crystal	system	functional	remark	stable charge with the Fermi level at the VBM of Si0.75Ge0.25 [e]	stable charge with the Fermi level at the CBM of Si0.75Ge0.25 [e]
Cu on Si's site near the interface of pseudomorphic Si0.75Ge0.25 on Si(001)	2.0 Å deep in Si₀.₇₅Ge₀.₂₅, measured from interface 1, 4-fold coordinated by Si	HISS	one site in one model; shallow levels aren't counted	0.00	-2